Computed values

formula, symmetry, system, method, remark, result
BaNi₄O₇, P6₃/m, -, DFT-HSE06, -, average DOS within approximately ±0.4 eV of the Fermi level 0.178 states/eV per atom; spin polarization near E_F -99.93 %; largest single-site spin moment (m_max) 1.737 Bohr magnetons
AgCrF5, Immm, no spin, OFR2, "doubtful: the average over energy may be far from the value at the Fermi level itself, and can even change the other way", average DOS within approximately ±0.4 eV of the Fermi level 1.048 states/eV per atom
Ca₂Ag₂ZnNi₇, Pm, -, DFT-HSE06, -, average DOS within approximately ±0.4 eV of the Fermi level 0.560 states/eV per atom
MnFe8Pt2Pd, Amm2, +2.25% shear strain between [001] and [010], DFT-HSE06, "not the ground state; doubtful: the cells may differ in a second way, such as a distortion that only some of them made, so their differences needn't come from the stated change", average DOS within approximately ±0.4 eV of the Fermi level 0.360 states/eV per atom
MgCu₂ZnO₄, Pmm2, Pmm2 atomic arrangement with 100% mixed pairs, DFT-r2SCAN, -, average DOS within approximately ±0.4 eV of the Fermi level 0.286 states/eV per atom
Co₂Cu₃NiAl₆, Pm, -, DFT (LDA), -, average DOS within approximately ±0.4 eV of the Fermi level 0.388 states/eV per atom
NiRhF6, R-3, -, DFT-PBEsol, -, average DOS within approximately ±0.4 eV of the Fermi level 0.717 states/eV per atom; spin polarization near E_F -43.88 %; largest single-site spin moment (m_max) 1.730 Bohr magnetons
Mn₂FePd₉, P3̄m1, at the lattice parameters of Mn₂FeNi₉, DFT-HSE06, -, average DOS within approximately ±0.4 eV of the Fermi level 0.354 states/eV per atom; spin polarization near E_F -43.11 %; largest single-site spin moment (m_max) 4.052 Bohr magnetons